Calculated properties

At the vdW-DF3-opt1 level, ordered Sr0.5Ca0.5N2 [C2] shows a density of states within about 0.2 eV of the Fermi level of 0.435 states/eV per atom.

According to r2SCAN+rVV10, BaYPdNiO5 [P4mm] (at 7.5 GPa) has a density of states within about 0.2 eV of the Fermi level of 0.250 states/eV per atom.

According to HSE06, La6BiSe8 [Fm-3m] has a calculated band gap of 0.00 eV.

At the HSE06+D3 level, chlorogermane [Cmc2_1] shows a calculated smallest direct gap of 6.283 eV.

According to PBEsol, Pt4NiAl2Co3 [Amm2] has a formation energy of -0.44 eV per atom.

At the PBEsol level, HfZrTiNi4As3P [Pm] (+2% biaxial strain in the (001) plane) shows a volume of 15.2 Å³ per atom.

At the HSE06 level, WMo2O6 [C222] (remark: doubtful: it includes the strain energy of another functional's geometry) shows a formation energy of -1.34 eV per atom.

According to BEEF-vdW, Mo3MnGa2C2 [P3m1] has a density of states within about 0.2 eV of the Fermi level of 0.527 states/eV per atom, a spin polarisation near the Fermi level of -28.53 % and a largest spin moment on one atom of 2.158 μB.

According to PBEsol, MnAu2Ga [Pmmm] has a density of states within about 0.4 eV of the Fermi level of 0.498 states/eV per atom and a largest spin moment on one atom of 3.771 μB.

At the PET-OMat-S (machine-learned potential) level, MnAlB [C2/m] (+2.4% biaxial strain in the (001) plane) shows a volume of 10.8 Å³ per atom.

At the r²SCAN level, Sb4Te3 [R-3m] (-1.5% uniaxial strain along [11-20]) shows an energy relative to the unstrained cell of 1.119 meV/atom and a uniaxial stress, positive in tension of -0.716 GPa.

According to r2SCAN+rVV10, NiRe2O8 [P-3] (spins parallel) has a largest spin moment on one atom of 1.694 μB.

At the PBEsol level, CdHfN2 [P3m1] shows a formation energy of -0.91 eV per atom.

According to HSE06, lithium gallium selenide [P-4m2] has a calculated band gap of 2.36 eV. Experiment gives LiGaSe2 (Pna21) a band gap of 3.34 eV (single crystal, 298 K).

At the MACE-MPA-0 (machine-learned potential) level, GaPbIO6 [P312] shows a lowest optical phonon at the zone centre (negative if imaginary) of 75.83 cm⁻¹.

At the LDA level, rock-salt HfN [Fm-3m] (remark: without LO-TO splitting) shows a highest zone-center phonon of 521 cm⁻¹.

According to PBEsol, Sr2Rh4NiP3 [P-4m2] (+2% biaxial strain in the (100) plane, other dimensions held) has a mean distance to the nearest neighbour of 2.549 Å, a shortest distance from Rh to its first shell of neighbours of 2.374 Å and a longest distance from Rh to its first shell of neighbours of 2.484 Å.

According to r²SCAN, Co5Ru4 [I4/mmm] has a density of 10.41 g/cm³, a mean distance to the nearest neighbour of 2.539 Å, a lattice constant a of 7.741 Å, a lattice constant c of 3.721 Å and a mean distance from the Ru site to its 12 nearest neighbours of 2.610 Å.

According to HSE06, GaTlF6 [R-3] (remark: doubtful) has a hole mass (harmonic mean over directions) of 2.812 m_e.

At the PET-OMAD-S (machine-learned potential) level, Pb3Sn2ZnS6 [C2/m] (remark: without LO-TO splitting) shows a highest zone-center phonon of 295 cm⁻¹.

At the HSE06+D3(BJ) level, C14H4I6N4 [P-1] (remark: doubtful: it includes the strain energy of another functional's geometry) shows a formation energy of 0.13 eV per atom.

At the PBEsol level, a two-dimensional structure of cadmium bromide (+2% uniaxial strain in its plane, at right angles to a shortest lattice vector, other dimensions held) (remark: without LO-TO splitting) shows a highest zone-center phonon of 176 cm⁻¹.

At the N12 level, Zr2MoAg [P4/mmm] shows a volume of 19.2 Å³ per atom.

At the PET-MAD-S 1.6 (machine-learned potential) level, ordered LaP0.2As0.8 [Immm] shows a shear modulus (Hill average) of 45.01 GPa, a Young's modulus (Hill average) of 108.4 GPa, a Poisson's ratio (Hill average) of 0.204, a longitudinal speed of sound in a polycrystal of 4.523 km/s, a transverse speed of sound in a polycrystal of 2.757 km/s and an elastic Debye temperature of 295.9 K.